{"compound": "the reaction cyclo[C(O)CCH2CH2CHCCH2CH2]* + O* → cyclo[C(O)CCHCH2CHCCH2CH2]* + OH* on Pt(111)", "method": "harmonic transition-state theory on optB88-vdW//rev-vdW-DF2", "remark": "the same calculation in rev-vdW-DF2 missed its lab check on barriers", "200 °C forward rate constant per site at unit coverages, log10(k/s⁻¹)": 2.9, "300 °C forward rate constant per site at unit coverages, log10(k/s⁻¹)": 4.7, "400 °C forward rate constant per site at unit coverages, log10(k/s⁻¹)": 6.0, "log10(k_rev/s⁻¹) at 300 °C, per site at unit coverages": 0.7}
{"compound": "the aqueous cleavage of the Si-O bond of Si(CH3)2(OH)-OSiH3 (a cluster model of a low-k organosilicate) by two HF", "system": "3 further explicit waters, etchant at 1 mol/L, its parts already together, associative path", "method": "LC-ωPBE-D3(BJ)/SMD//B3LYP-D4", "remark": "this method missed its lab check", "overall free-energy barrier ΔG‡ (25 °C, largest climb from the reactants or any earlier minimum) [kJ mol⁻¹]": 78.5, "log10(k_Eyring/s⁻¹) per bond at 25 °C with 1 mol/L pre-associated etchant": -1.0}
{"compound": "product complex of the gas-phase abstraction Al(N(CH3)2)3 + NH2 → Al(CH3NCH2)(N(CH3)2)2 + NH3", "system": "S = 1/2", "method": "PBE0-D3(BJ)//ωB97X-D3(BJ)", "remark": "not checked against measurements", "relative enthalpy ΔH at 298 K (isolated reactants taken as zero) [kJ mol⁻¹]": -174.6}
{"compound": "otherwise clean Si(001)-2×1, with its top layer of Ge", "system": "band of the antisymmetric Si-H stretch of SiH2 bonded to two Ge (one mode per cell) at the reacting site before the step SiH2* → SiH* + H* (bridging neighbouring atoms of two dimers in one row (Ge and Ge)), 2.4 nm² cell", "method": "rev-vdW-DF2", "wave number (harmonic) [cm^-1]": 2097}
{"compound": "baddeleyite-type hafnium oxide", "system": "Ir incorporated on the Hf sublattice, charge -2, spin 1/2, about C1 symmetry, nucleus: O with 2 Hf at 1.94 to 1.95 Å, 2.96 Å from the atom with the most spin", "method": "r²SCAN on HSE06 geometries", "remark": "this charge is never the stable one; in a test radical the isotropic part was over 25% off the all-electron value", "¹⁷O hyperfine coupling (Axx + Ayy + Azz)/3 [MHz]": -3.90, "uniaxial hyperfine constant b of the oxygen-17 nucleus (A∥ = a + 2b) [MHz]": -1.71}
{"compound": "Pd at the coincidence-site interface formed by Cu(111) and 3C-SiC(-1-1-1) with C termination", "system": "one impurity atom per 0.72 nm², near-coincidence match of 13:9 surface cells, in-plane rotation 13.9°, misfit accommodated by straining SiC -1.4% and -1.4%", "method": "r²SCAN", "remark": "not checked against measurements; an idealized interface, with no sites tried inside the SiC; includes a transfer of charge that parted faces wouldn't have", "E_seg,FS (solute, bulk Cu substitutional site to SiC fracture surface, negative if bound) [eV]": 0.90}
{"compound": "m-ZrO2 (-111) slab in vacuum (P21/c, 6 cation layers)", "system": "bare film, 1 Zr replaced by Ce per 44 Å², dopants one cation layer below the surface", "method": "r²SCAN on r²SCAN+rVV10 geometries", "remark": "the same calculation in r2SCAN+rVV10 missed its lab check", "Ce segregation energy relative to the film center, negative when favorable [eV per Ce]": -0.026}
{"compound": "bilayer of GaSe-type GaInS2 (S-Ga-In-S from the bottom) on SnS2 midway between AbC AbbA and AbC BccB stacking", "system": "sites labeled bottom to top, uppercase for anions and lowercase for cations, strained to the same lattice parameter", "method": "rev-vdW-DF2", "remark": "not checked against measurements", "energy relative to AbC AbbA stacking [meV per unit cell]": 19.32, "distance from the top atomic plane of the lower layer to the bottom atomic plane of the upper layer [Å]": 3.135, "electrostatic potential difference (vacuum above minus vacuum below) [mV]": -296.3}